First-principles data

We ran r2SCAN on MnCo$_5$Ga$_2$ (space group P4/mmm, tetragonal) and found that its magnetic anisotropy field μ₀H_K calculated self-consistently with r²SCAN is -0.8 T, its hardness parameter κ from self-consistent r2SCAN calculations is 0.00, its upper bound on (BH)_max from self-consistent r2SCAN is 0 kJ/m³ and its r2SCAN saturation magnetization μ_0M_s is 1.29 T.